First-principles data

- Sc$_4$RuCo$_2$Zn (#166): MACE-MPA-0 (machine-learned potential) lowest optical-branch frequency at the BZ center (negative for an imaginary mode) 88.12 cm^-1
- LaNbB$_4$ (#191): DFT (r2SCAN) lowest optical-branch frequency at the BZ center (negative for an imaginary mode) 145.7 cm^-1